Calculated properties

crystal & space group & theory & result \\
\hline
B2 PdIn & - & r2SCAN, with independent particles & optical constant k of the film at 193 nm 2.10; Re(ñ) of the film at 193 nm 1.75; layer thickness d (OD = 3, λ = 193 nm) 51 nm \\
La$_{3}$Mg$_{4}$Si$_{4}$ & Immm & r2SCAN, with independent particles & optical constant k of the film at 193 nm 2.15; Re(ñ) of the film at 193 nm 1.08; layer thickness d (OD = 3, λ = 193 nm) 52 nm \\
Ca$_{2}$LaZn & I4/mmm & r2SCAN+rVV10, with independent particles & optical constant k of the film at 193 nm 1.68; Re(ñ) of the film at 193 nm 1.09; layer thickness d (OD = 3, λ = 193 nm) 67 nm \\
NpPd$_{8}$ & I4/mmm & r2SCAN, with independent particles & optical constant k of the film at 193 nm 1.88; Re(ñ) of the film at 193 nm 1.09; layer thickness d (OD = 3, λ = 193 nm) 60 nm \\
CrB-type YSi & - & r2SCAN, with independent particles & optical constant k of the film at 193 nm 2.41; Re(ñ) of the film at 193 nm 1.57 \\
SbTeSe$_{4}$ & P$\bar{1}$ & r2SCAN+rVV10 with the gap of HSE06, with independent particles & optical constant k of the film at 193 nm 1.63; Re(ñ) of the film at 193 nm 1.65 \\
Ti$_{3}$SnO & Pm$\bar{3}$m & r2SCAN, with independent particles & optical constant k of the film at 193 nm 2.30; Re(ñ) of the film at 193 nm 1.35; layer thickness d (OD = 3, λ = 193 nm) 48 nm \\
B2 CoGa & - & r2SCAN, with independent particles & optical constant k of the film at 193 nm 2.99; Re(ñ) of the film at 193 nm 3.05 \\
orthorhombic MnCoSi & Pnma & r2SCAN, with independent particles & optical constant k of the film at 193 nm 1.84; Re(ñ) of the film at 193 nm 1.88; layer thickness d (OD = 3, λ = 193 nm) 58 nm \\
Sc$_{3}$SnB & Pm$\bar{3}$m & r2SCAN+rVV10, with independent particles & optical constant k of the film at 193 nm 1.96; Re(ñ) of the film at 193 nm 1.05; layer thickness d (OD = 3, λ = 193 nm) 57 nm \\
In$_{2}$BiTe & R$\bar{3}$m & r2SCAN+rVV10, with independent particles & optical constant k of the film at 193 nm 1.81; Re(ñ) of the film at 193 nm 1.13; layer thickness d (OD = 3, λ = 193 nm) 62 nm \\
Y$_{2}$ScTe$_{4}$ & C2/m & r2SCAN, with independent particles & optical constant k of the film at 193 nm 1.90; Re(ñ) of the film at 193 nm 1.79; layer thickness d (OD = 3, λ = 193 nm) 56 nm \\
MgNi$_{4}$O$_{8}$ & R$\bar{3}$m & r2SCAN+U with the gap of HSE06, with independent particles & optical constant k of the film at 193 nm 1.26; Re(ñ) of the film at 193 nm 1.26 \\
Sb$_{4}$TeS$_{2}$ & R$\bar{3}$m & r2SCAN+rVV10, with independent particles & optical constant k of the film at 193 nm 1.82; Re(ñ) of the film at 193 nm 1.00 \\
Li4Ba3Sn8 & C2/m & r2SCAN, with independent particles & optical constant k of the film at 193 nm 1.78; Re(ñ) of the film at 193 nm 0.85 \\
Sm$_{2}$(CN$_{2}$)$_{3}$ & C2/m & r2SCAN with the gap of HSE06, with independent particles & optical constant k of the film at 193 nm 0.87; Re(ñ) of the film at 193 nm 2.43 \\
Sr2Ca6Ir & Fm-3m & r2SCAN, with independent particles & optical constant k of the film at 193 nm 1.07; Re(ñ) of the film at 193 nm 0.88; layer thickness d (OD = 3, λ = 193 nm) 105 nm \\
LaPtSn & P-62m & r2SCAN, with independent particles & optical constant k of the film at 193 nm 2.24; Re(ñ) of the film at 193 nm 1.18; layer thickness d (OD = 3, λ = 193 nm) 50 nm \\
CaNi$_{4}$O$_{6}$ & Cmcm & r2SCAN, with independent particles & optical constant k of the film at 193 nm 0.77; Re(ñ) of the film at 193 nm 1.64 \\
Cd(VO)$_{2}$(PO$_{4}$)$_{2}$ & Fdd2 & r2SCAN+U with the gap of HSE06, with independent particles & optical constant k of the film at 193 nm 0.77; Re(ñ) of the film at 193 nm 2.25 \\
V12CrSi3 & Pmmm & r2SCAN, with independent particles & optical constant k of the film at 193 nm 2.32; Re(ñ) of the film at 193 nm 1.39; layer thickness d (OD = 3, λ = 193 nm) 47 nm \\
TbBi & Fm-3m & r2SCAN, with independent particles & optical constant k of the film at 193 nm 2.15; Re(ñ) of the film at 193 nm 1.71 \\
NdZnIn & P6$_{3}$/mmc & r2SCAN, with independent particles & optical constant k of the film at 193 nm 2.17; Re(ñ) of the film at 193 nm 0.75; layer thickness d (OD = 3, λ = 193 nm) 53 nm \\
HfCuAu & I4mm & r2SCAN, with independent particles & optical constant k of the film at 193 nm 1.89; Re(ñ) of the film at 193 nm 1.64 \\